Simulation summary

[DFT (PBE)] OsRuAs4 (space group No. 10), neutral vacant As site (Va_As) (next to 1 As, 1 Os and 2 Ru), 24 atoms/cell: average outward breathing displacement of the defect's nearest neighbours = 0.170 Å, greatest distance moved by any host atom = 0.283 Å
[PBE+D3(BJ)] BiSb3STe5 (space group No. 8), neutral vacant Te site (Va_Te) (site 2 of 5), 30 atoms/cell: average outward breathing displacement of the defect's nearest neighbours = -0.157 Å, greatest distance moved by any host atom = 0.202 Å
[DFT (r2SCAN)] Cd5Zn2SSe6 (space group No. 160), neutral vacant Cd site (Va_Cd) (site 5 of 5), 42 atoms/cell: average outward breathing displacement of the defect's nearest neighbours = -0.219 Å, greatest distance moved by any host atom = 0.252 Å
[DFT (PBEsol)] zinc-blende MgSe, neutral Se antisite on the Mg site (Se_Mg), 32 atoms/cell: average outward breathing displacement of the defect's nearest neighbours = 0.117 Å, greatest distance moved by any host atom = 0.174 Å
[DFT (PBEsol)] C54-TiSi2, neutral vacant Ti site (Va_Ti), 36 atoms/cell: average outward breathing displacement of the defect's nearest neighbours = -0.041 Å, greatest distance moved by any host atom = 0.129 Å
[DFT (r2SCAN)] Li4Nb3Mn3Te2O16 (space group No. 8), neutral Mn antisite on the Li site (Mn_Li) (site 4 of 4), 28 atoms/cell (remark: not the ground state): average outward breathing displacement of the defect's nearest neighbours = 0.003 Å, greatest distance moved by any host atom = 0.203 Å
[DFT (PBEsol)] NaBiSn2O6 (space group No. 146), neutral vacant Sn site (Va_Sn) (site 1 of 2), 30 atoms/cell: average outward breathing displacement of the defect's nearest neighbours = 0.286 Å, greatest distance moved by any host atom = 0.537 Å
[DFT (PBEsol)] ordered Hf0.75Zr0.25O2 (space group No. 121), neutral vacant Hf site (Va_Hf) (site 1 of 2), 24 atoms/cell: average outward breathing displacement of the defect's nearest neighbours = 0.277 Å, greatest distance moved by any host atom = 0.368 Å
[DFT (PBE)] CoFe (space group No. 12), neutral vacant Fe site (Va_Fe) (next to 4 Co and 4 Fe), 24 atoms/cell: average outward breathing displacement of the defect's nearest neighbours = -0.043 Å, greatest distance moved by any host atom = 0.066 Å
[DFT (PBE)] ordered Sn0.3Ge0.3Si0.4 (space group No. 8), neutral vacant Si site (Va_Si) (next to 3 Ge and 1 Sn), 30 atoms/cell: average outward breathing displacement of the defect's nearest neighbours = -0.271 Å, greatest distance moved by any host atom = 0.746 Å
[DFT (PBEsol)] MoAl12 (space group No. 204), neutral vacant Al site (Va_Al), 26 atoms/cell: average outward breathing displacement of the defect's nearest neighbours = -0.029 Å, greatest distance moved by any host atom = 0.267 Å
[DFT (PBEsol)] CuAl7 (space group No. 12), neutral vacant Al site (Va_Al) (site 2 of 4), 32 atoms/cell: average outward breathing displacement of the defect's nearest neighbours = -0.049 Å, greatest distance moved by any host atom = 0.164 Å
[PBE+D3(BJ)] ordered W0.75Mo0.25S2 (space group No. 187), neutral S antisite on the W site (S_W) (site 2 of 2), 48 atoms/cell: average outward breathing displacement of the defect's nearest neighbours = 0.013 Å, greatest distance moved by any host atom = 0.064 Å
[r2SCAN+D3(BJ)] 4H(b)-TaSe2, neutral vacant Ta site (Va_Ta) (site 2 of 2), 36 atoms/cell: average outward breathing displacement of the defect's nearest neighbours = -0.007 Å, greatest distance moved by any host atom = 0.086 Å
[DFT (r2SCAN)] LuScNi2Sb2 (space group No. 160), neutral vacant Ni site (Va_Ni) (next to 3 Lu, 4 Sb and 1 Sc), 24 atoms/cell: average outward breathing displacement of the defect's nearest neighbours = -0.037 Å, greatest distance moved by any host atom = 0.141 Å
[DFT (r2SCAN)] A15 V3Ir (space group No. 223), neutral vanadium antisite on the Ir site, 32 atoms/cell: average outward breathing displacement of the defect's nearest neighbours = -0.016 Å, greatest distance moved by any host atom = 0.023 Å
[DFT (PBEsol)] β-AgBiSe2, neutral Ag antisite on the Bi site (Ag_Bi), 28 atoms/cell: average outward breathing displacement of the defect's nearest neighbours = -0.063 Å, greatest distance moved by any host atom = 0.091 Å
[DFT (PBEsol)] Cu2O (space group Pn-3m), neutral O vacancy, 24-atom cell: average outward breathing displacement of the defect's nearest neighbours = -0.325 Å, greatest distance moved by any host atom = 0.325 Å
[DFT (r2SCAN)] Mg3Sb2P4 (space group No. 215), neutral vacant Sb site (Va_Sb) (site 1 of 2), 36 atoms/cell: average outward breathing displacement of the defect's nearest neighbours = 0.012 Å, greatest distance moved by any host atom = 0.159 Å
[DFT (PBEsol)] CuAu-type In0.5Ga0.5As, neutral vacant Ga site (Va_Ga), 32 atoms/cell: average outward breathing displacement of the defect's nearest neighbours = -0.303 Å, greatest distance moved by any host atom = 0.315 Å
[DFT (PBEsol)] SnSiGeO6 (space group No. 1), neutral vacant O site (Va_O) (site 5 of 6), 27 atoms/cell: average outward breathing displacement of the defect's nearest neighbours = -0.241 Å, greatest distance moved by any host atom = 0.446 Å
[DFT (PBE)] Ti4CN3 (space group No. 123), neutral C antisite on the N site (C_N) (site 2 of 2), 32 atoms/cell: average outward breathing displacement of the defect's nearest neighbours = -0.015 Å, greatest distance moved by any host atom = 0.029 Å
[DFT (PBE)] ordered Na0.5Li0.5NbO3 (space group No. 146), neutral vacant Li site (Va_Li), 40 atoms/cell: average outward breathing displacement of the defect's nearest neighbours = 0.121 Å, greatest distance moved by any host atom = 0.159 Å
[rev-vdW-DF2] WC (space group No. 160), neutral vacant C site (Va_C) (site 1 of 2), 28 atoms/cell: average outward breathing displacement of the defect's nearest neighbours = -0.022 Å, greatest distance moved by any host atom = 0.080 Å
[PBE+D3(BJ)] HfReS2Se2 (space group No. 187), neutral S antisite on the Se site (S_Se), 24 atoms/cell: average outward breathing displacement of the defect's nearest neighbours = -0.034 Å, greatest distance moved by any host atom = 0.045 Å
[DFT (PBEsol)] ordered Al0.25In0.75P (space group No. 215), neutral vacant In site (Va_In), 32 atoms/cell: average outward breathing displacement of the defect's nearest neighbours = -0.255 Å, greatest distance moved by any host atom = 0.281 Å
[DFT (PBEsol)] Ti2TaAl5 (space group No. 123), neutral Al antisite on the Ta site (Al_Ta), 32 atoms/cell: average outward breathing displacement of the defect's nearest neighbours = -0.028 Å, greatest distance moved by any host atom = 0.092 Å
[PBE+D3(BJ)] 1T-NiTe2, neutral vacant Te site (Va_Te), 27 atoms/cell: average outward breathing displacement of the defect's nearest neighbours = 0.166 Å, greatest distance moved by any host atom = 0.170 Å
[DFT (PBEsol)] ordered ZnTe0.75S0.25 (space group No. 215), neutral vacant Zn site (Va_Zn), 32 atoms/cell: average outward breathing displacement of the defect's nearest neighbours = -0.149 Å, greatest distance moved by any host atom = 0.225 Å
[PBE+D3(BJ)] ZrCl3 (space group No. 193), neutral vacant Zr site (Va_Zr), 24 atoms/cell: average outward breathing displacement of the defect's nearest neighbours = 0.049 Å, greatest distance moved by any host atom = 0.419 Å
[DFT (PBE)] CdZn4S4Se (space group Imm2), neutral Zn vacancy (site 4 of 4), 30-atom cell: average outward breathing displacement of the defect's nearest neighbours = 0.012 Å, greatest distance moved by any host atom = 0.128 Å
[DFT (PBEsol)] wurtzite BAs, neutral vacant As site (Va_As), 36 atoms/cell: average outward breathing displacement of the defect's nearest neighbours = 0.101 Å, greatest distance moved by any host atom = 0.112 Å